## a-InGaZnO4 at a low density of 4.75 g/cm³, Zn atom (neighbours O at 1.84, 1.86 and 1.89 Å; nearest metal Zn at 2.71 Å; 2.8 Å from the defect) at an O vacancy (charge +2; the missing O was bonded to 1 Ga and 2 Zn; nearest metals Ga at 2.5 Å, Zn at 2.8 Å, Zn at 2.9 Å, In at 3.0 Å and Ga at 3.7 Å)
DFT-r2SCAN results
remark: such values missed their lab check; a learned potential made the glass
⁶⁷Zn NQCC (C_Q): 57.5 MHz
asymmetry parameter of the nuclear quadrupole interaction: 0.19

## dried amorphous SiO2 surface with strained, exposed Si and a free OH density of 1.4 nm⁻², surface Si atom (bonded to 3 O, and to O of the adsorbate; 1.5 Å below the adsorbate-free surface's top heavy atom) beside reacted MeSO3H (split into CH3O3S (on Si) and H (on O)), adsorption density 0.69 nm⁻²
HSE06 ΔSCF on r2SCAN+rVV10 geometries results
remark: its lab check passed, but had no case like this; one small patch, and a learned potential made the glass; the surface is metastable, as it has a lower form; other products may be lower
Si 2p3/2 binding energy (referenced to the vacuum level of the adsorbate-free surface, calibrated to one measured line): 109.42 eV
Si 2p3/2 chemical shift referenced to the substrate's own Si 2p3/2 line: 0.57 eV

## reaction ScCp2* + AlH(CH3)2Cl* → ScHCp2* + Al(CH3)2Cl* on Al/Sc-terminated Al3Sc(111)
harmonic transition-state theory on r2SCAN+rVV10//rev-vdW-DF2 results
remark: the same calculation in rev-vdW-DF2 missed its lab check on barriers; the saddle is only one stage's, and another may be higher; DFT didn't follow the whole path
log10 of the forward rate constant in s⁻¹ at 200 °C, per site at unit coverages: 2.1
log10 of the forward rate constant in s⁻¹ at 300 °C, per site at unit coverages: 3.7
log10 of the forward rate constant in s⁻¹ at 400 °C, per site at unit coverages: 4.9
log10 kb (s⁻¹ per site, unit coverages) at 300 °C: 2.1

## reaction Ru(dmbd)* + O* → Ru* + CH3C(CH2)C(CH2)(CH3)O* on Ru(10-11), dmbd: 2,3-dimethylbutadiene
optB88-vdW//rev-vdW-DF2 results
remark: the same calculation in rev-vdW-DF2 missed its lab check; the saddle is only one stage's, and another may be higher; DFT didn't follow the whole path
activation barrier from reactants adsorbed at infinite separation: 2.65 eV

## single C dopant replacing a host atom 4.6 Å under the W(100) surface, C moves off-site on relaxation
r2SCAN+rVV10 on rescaled rev-vdW-DF2 geometries results
remark: the same calculation in rev-vdW-DF2 missed its lab check on pure metals
C-on-W formation energy E_form (chemical potentials: gas-phase CH4 − 2 H2 for C, elemental solid for W): 4.62 eV

## amorphous In-Zn oxide (In:Zn = 1:3), Zn atom (bonded to 4 O; 3.63 Å from the defect) at an O vacancy holding one H (charge +1; as H on metal; the missing O was bonded to 3 In and 1 Zn; nearest metals Zn at 2.0 Å, In at 2.1 Å, In at 2.2 Å, In at 2.7 Å and Zn at 2.8 Å)
DFT-r2SCAN results
remark: not checked against measurements; a learned potential made the glass; without the cell's charged background, about 0.2 eV higher per unit of positive charge; with the core hole its sign may differ
ΔEB(Zn 1s, initial state) with respect to the pristine-film Zn average: 0.05 eV
initial-state ΔBE(Zn 1s) vs. the same atom without the defect: -0.09 eV

## 4H-silicon carbide, hydrogen substituting for carbon, 4H, C k site, +1 charge state, off-center H, free-carrier scattering neglected, directionally averaged
PBEsol (partly with r2SCAN force constants) + T-matrix and Boltzmann transport results
remark: the same calculation in r2SCAN missed its lab check on dopants that give free carriers; the defect's scattering is probably a little low; rough, as it's largely extrapolated to long waves; from a small supercell, whose images affect the defect strongly; rough, as an atom is too loosely held to be harmonic
300 K lattice thermal conductivity at a defect density of 1E21 cm-3: 38.9 W/m-K

## orthorhombic silicon carbodiimide nitride (space group Aea2, orthorhombic), arsenic substituting for nitrogen, substitutional site 8b, coordination number 1 with C ligands, mean bond length at the site 1.21 Å
DD-RSH-CAM results
remark: this charge state isn't settled
r_min(As–C), charge state q = -2: 1.91 angstrom
displacement of As from the lattice site in charge state -2: 0.57 angstrom
r_min(As–C), charge state q = -3: 1.93 angstrom
displacement of As from the lattice site in charge state -3: 0.57 angstrom

## Mo(110) with one threefold-site O atom per two top-layer Mo atoms (2×1 periodicity), N atom (bonded to N, and to 2 Mo of the surface) of intact adsorbed N2O, adsorption density 0.89 nm⁻²
RPBE ΔSCF on r2SCAN+rVV10 geometries results
remark: at best metastable, as a reacted form is lower
N 1s core-level binding energy relative to EF (calibrated against one experimental peak): 397.28 eV

## O at the coincidence interface of Cu(111) with N-terminated WC-type TaN(0001), one solute atom per 0.66 nm², matched at 4:3 surface cells, rotated by 30°, TaN strained by -0.6% and -0.6%
DFT-r2SCAN results
remark: not checked against measurements; an idealized interface, with no sites tried inside the TaN; the fracture surfaces are metastable; the host has moments that may be an artifact
interstitial-solute segregation energy to the TaN fracture surface from bulk copper (negative for favorable segregation): -3.69 eV

## biaxially strained H-covered Si(001)-(2×1), ε = +1.5%, reaction Ge (second layer) + Si (top layer) → Ge (top layer) + Si (second layer) (direct exchange between the top two layers; the two bonded atoms swap places directly, with no adatom or vacancy to help), 2.44 nm² slab cell
r2SCAN+rVV10 results
remark: not checked against measurements; a bare dimer is flat rather than buckled in some state; on this stretched face a flat dimer may be lower
ΔE‡: 3.67 eV
reverse activation barrier Ea(rev): 3.55 eV

## substitutional aluminum at the Hf site in the 180° polarization domain wall lying on (100) in Pca2_1 HfO2, with the tetragonal pattern reversed and the polar layers in register, charge -1, defect at (0, 0, 0) of the non-polar parent's cell, one defect per 51 Å² of wall, wall moving with oxygen crossing the cation plane
HSE06 on r2SCAN+rVV10 geometries results
remark: not checked against measurements
activation energy for motion of an equal area of pristine domain wall: 0.097 eV